{"formula": "Al₂O₃ (amorphous, bare surface)", "case": "surface O atom (bonded to Al, and to C of the adsorbate; 0.6 Å above the adsorbate-free surface's top heavy atom) beside reacted CF2 (split into CF (on Al and O) and F (on Al)), adsorbate coverage of 0.90 per nm²", "xc": "r²SCAN on r²SCAN+rVV10 geometries", "remark": "one small patch, and a learned potential made the glass; other products may be lower", "ground-state Bader charge of O [e]": -1.30}
{"formula": "adsorbed H monomer on clean TaN(100) (cubic, distorted)", "xc": "transition-state theory on r²SCAN+rVV10 with rev-vdW-DF2's prefactor", "remark": "this method missed its lab check on barriers; the slab's magnetism may be an artefact; a soft, vacancy-free slab, unlike the real crystal", "per-path rate constant for hopping in the lowest-barrier direction at 25 °C [s⁻¹]": 41, "per-path rate constant for hopping in the lowest-barrier direction at 100 °C [s⁻¹]": 8400, "per-path rate constant for hopping in the lowest-barrier direction at 250 °C [s⁻¹]": 3.6e+06, "per-path rate constant for hopping in the lowest-barrier direction at 400 °C [s⁻¹]": 1.1e+08}
{"formula": "AlGaSb₂", "sg": "P4̄m2", "case": "iron substituting for aluminum, ordered phase of the alloy", "xc": "HSE", "nearest-neighbor Fe-Sb distance (charge state 0) [Å]": 2.63, "Fe displacement from the ideal lattice site, charge state 0 [Å]": 0.02, "nearest-neighbor Fe-Sb distance (charge state -1) [Å]": 2.64, "Fe displacement from the ideal lattice site, charge state -1 [Å]": 0.02}
{"formula": "bare GaP(110)", "case": "neutral Si atom on Ga's site, slab model with a 1.25 nm² lateral cell", "xc": "r²SCAN+rVV10", "Si Bader charge, top atomic layer [e]": 1.49, "QTAIM charge of the Si atom in the second atomic layer [e]": 2.00, "Bader atomic charge of Si in layer 3 [e]": 2.02, "net atomic charge of Si from Bader analysis, fourth atomic layer [e]": 2.04, "Bader charge of the Si atom in the sixth atomic layer [e]": 2.02}